MS-B86bl predicts that ZrFeOs2B2 (Cmmm) has a magnetization M of 0.31 μB/atom.
BEEF-vdW gives IrCs$_{2}$Br$_{5}$ (P4/mmm) a magnetization M of 0.07 μB/atom.